DFT results

compound, space group, system, functional, result
orthorhombic FePtCu, #44, "neutral Pt vacancy (V_Pt), 27 atoms per supercell", r2SCAN+rVV10, N(E) within ~0.4 eV of E_F 0.495 states/eV per atom; spin polarization near E_F -43.11 %; net spin magnetic moment per cell 31.38 μB; maximum atom-resolved spin moment 3.303 μB
hexagonal Y2Co3Ge, #194, "neutral Ge vacancy (V_Ge), 36 atoms per supercell", DFT (r2SCAN), mean radial shift ⟨Δr⟩ of the defect's first neighbours (negative if inward) -0.027 Å; largest displacement of a host atom 0.141 Å
triclinic MgCu3Zn9, #2, "neutral Mg-on-Cu antisite defect (Mg_Cu) (next to 2 Cu and 8 Zn), 26 atoms per supercell", hybrid DFT (HSE06), N(E) within ~0.4 eV of E_F 0.263 states/eV per atom
tetragonal La2Pt3NiGa4, #115, -, N12, N(E) within ~0.4 eV of E_F 0.718 states/eV per atom